DFT results

orthorhombic GaN3ScY (space group Imm2), at 7.5 GPa | DFT-PBEsol | calculated band gap: 0.81 eV
Ti2NbCu6Al3 (space group P4/mmm), -1.5% biaxial strain in the (001) plane | DFT-HSE06 | magnetic moment per atom: 0.19 μB per atom
monoclinic In2O3 (indium oxide) (space group C2/m), -1.5% biaxial strain in the (001) plane | DFT-r2SCAN | longest In–X distance (X = first-shell neighbor): 2.445 Å | lattice strain Δd/d_0 of the (001) planes: 1.317 %
rhombohedral As2CdNa4 (space group R-3m), -1.2% biaxial strain in the (0001) plane | GW (G0W0@r2SCAN) | calculated band gap: 1.42 eV
tetragonal CrFe4V5 (space group P4/mmm) | DFT-PBEsol | E_form: -0.17 eV per atom
orthorhombic CO2 (carbon dioxide) (space group Cmce) | r2SCAN+rVV10 (remark: doubtful) | a-axis lattice constant: 5.284 Å | b-axis length: 4.757 Å | c: 6.433 Å
trigonal PbSe6Zn5 (space group P3m1) | HSE06@PBE | calculated min. direct gap: 1.803 eV
NbRu2Co (space group Pmm2) | DFT-r2SCAN | D(E) averaged from about 0.2 eV below to about 0.2 eV above E_F: 1.032 states/eV per atom
oxammite (C2H10N2O5) | HSE06+D3(BJ) (remark: doubtful) | direction-averaged hole mass m_h (harmonic mean): 4.702 mₑ
monoclinic Ni3Sn4 (space group C2/m), +4.5% shear strain between [001] and [010] | DFT-HSE06 | calculated band gap: 0.00 eV; vs measured: unstrained Ni3Sn4 (C2/m): band gap = 0 eV (metallic, no gap)
monoclinic Ca2Cl3Cs2FH2 (space group C2/m) | r2SCAN+SOC | ΔE vs. Fmmm order: -2.420 meV atom⁻¹
orthorhombic Ag12AuCu (space group Cmmm), -1% uniaxial strain along [100] | DFT-r2SCAN | calculated band gap: 0.00 eV